DFT results

tetragonal Mo2CuRh (I4/mmm) by optPBE-vdW -> density of states within about 0.2 eV of the Fermi level 1.178 states/eV per atom, mean Fermi velocity 3.216 10⁵ m/s
monoclinic Sr2CaPbTe4 (P2/m) by HSE06 hybrid DFT -> formation energy -1.54 eV per atom
orthorhombic Cu2VTe2S2 (Cmm2) by rev-vdW-DF2 -> volume 24.4 Å³ per atom
tetragonal W3Rh2Pt (P4/mmm) by DFT (PBEsol) -> lowest optical phonon at the zone centre (negative if imaginary) 83.64 cm⁻¹, resistivity from phonons at 300 K (in the basal plane) 10.18 μΩ cm, resistivity from phonons at 300 K (along c) 16.30 μΩ cm, electron-phonon coupling constant λ 0.328, electrons' mean free path at 300 K 11.57 nm